DD-PBE0 on HSE06 geometries run on B1 magnesium oxide, (V_O–V_O) defect complex, charge +1, spin 1/2, about D2h symmetry, nucleus: Mg with 5 O at 2.05 to 2.10 Å, 3.09 Å from the atom with the most spin, mean of 4 alike finished: C_Q(²⁵Mg) = 4.60 MHz, spin density integrated over the atom's Voronoi cell = 0.075 electrons
PBEsol on HSE06 geometries run on α-quartz silica, (C_Si–Mg_Si) defect complex, charge -1, spin 1/2, about C1 symmetry, nucleus: Mg with 4 O at 1.87 to 2.00 Å, part of the defect, 3.67 Å from the atom with the most spin finished: C_Q(²⁵Mg) = 11.6 MHz, spin density integrated over the atom's Voronoi cell = -0.001 electrons
hybrid DFT (HSE06) run on β-silicon nitride, (Mg_Si–O_N) defect complex, charge +1, spin 1, on the N site with 3 Si at a mean 1.74 Å, about C1 symmetry, nucleus: Mg with 3 N at 1.90 to 2.01 Å and 1 O at 1.94 Å, part of the defect, 1.97 Å from the atom with the most spin finished: C_Q(²⁵Mg) = -10.5 MHz, asymmetry parameter of the electric-field-gradient (EFG) tensor = 0.61, spin density integrated over the atom's Voronoi cell = -0.001 electrons, local s-channel spin population (PAW-sphere projection) = -0.003 electrons, spin-up minus spin-down p occupation in the atom's PAW sphere = -0.003 electrons, d contribution to the site's PAW-sphere spin magnetisation = 0.001 electrons